| Compound | Case | Functional | Shortest Co-Si distance [Å] | Shortest Co-Ti distance [Å] | Bader charge of the Co solute [e] | Expansion normal to the boundary, relative to the clean one [Å] |
|---|---|---|---|---|---|---|
| Co substituting for Si at the (131) twin boundary in C54 TiSi$_2$ | 1.37 solute atoms per nm², with a the shortest axis and c the longest | r²SCAN | 2.32 | 2.46 | -0.69 | -0.06 |